Compound & Symmetry & Functional & Calculated energy band gap [eV] \\
\hline
Mg4S2Te3Zn & R3m & PBE0 & 2.86 \\